First-principles data

Ca16Si3Sb2Te7 in P1
functional: r2SCAN meta-GGA
total magnetic moment per atom: 0.00 Bohr magnetons per atom